Compound & Space group & System & Method & θ$_D$^el [K] \\
\hline
AgGdOS & #129 & - & DFT (PBEsol) & 293.0 \\
As$_2$Ca$_2$CsK & #99 & - & LDA+SOC & 171.7 \\
CoGeTi & #186 & - & MACE-MPA-0 (machine-learned potential) & 413.1 \\
AgCuRb$_2$Te$_2$ & #187 & - & r2SCAN meta-GGA & 186.8 \\
Ca$_3$PbSe$_4$ & #123 & - & vdW-DF-cx & 282.1 \\
AlCuGaY & #36 & - & HSE06 hybrid DFT & 397.5 \\
Cd$_2$O$_4$Pt & #65 & fixed Ca$_2$PtO$_4$ cell & r2SCAN meta-GGA & 327.4 \\
CoReTi$_4$ & #65 & - & DFT (PBEsol) & 413.5 \\
Al$_5$As$_2$PSb$_2$ & #119 & fixed Ga$_5$PAs$_2$Sb$_2$ cell & r2SCAN meta-GGA & 372.5 \\
HgMg$_3$S$_4$ & #160 & - & DFT (PBEsol) & 257.1 \\
SbV$_3$ & #63 & - & r2SCAN meta-GGA & 342.6 \\
Mo$_2$Si$_2$TiZr & #31 & fixed HfZrMo$_2$Si$_2$ cell & DFT (PBEsol) & 494.8 \\